| Formula | Space group | System | Theory | Distance from the Sn atom to its nearest neighbour, Cd (charge -1) [Å] | Displacement of the Sn atom from the lattice site (charge -1) [Å] |
|---|---|---|---|---|---|
| zinc-blende CdS | F-43m | Sn on S's site | HSE | 2.64 | 0.06 |